Formula & Symmetry & System & Method & Remark & Result \\
\hline
strontium zinc oxide SrZnO$_{2}$ & Pnma & - & r2SCAN & - & enthalpy of formation -2.33 eV atom⁻¹ \\
BrMg$_{2}$N & Pna2$_{1}$ & Mg-site Cu & the study of a defect (r2SCAN, against HSE06's band edges) & - & defect formation energy at mid-gap under the most favorable growth conditions 2.08 eV \\
cesium gallium arsenide Cs$_{3}$Ga$_{13}$As$_{10}$ & R-3 & - & HSE06 & - & computed energy gap 0.76 eV \\
AgP$_{2}$S$_{6}$V & P2/c & - & HSE06 & - & computed energy gap 1.53 eV \\
intermetallic Ti$_{5}$Re$_{4}$ & P-3m1 & - & r2SCAN & - & enthalpy of formation -0.43 eV atom⁻¹ \\
barium ruthenium oxide Ba$_{7}$Ru$_{8}$O$_{32}$ & P1 & - & r2SCAN+U & the magnetic order is undecided & net magnetization 0.13 μB per atom \\
intermetallic Ni$_{3}$ZnGa$_{2}$ & P-6m2 & - & r2SCAN & - & mean atomic volume 13.9 A^3/atom \\
intermetallic DyMnGa & P-62m & - & r2SCAN & - & calculated density 7.77 g/cm^3; energy relative to competing phases -21 meV/atom; N(E$_{F}$) 0.27 per eV per atom \\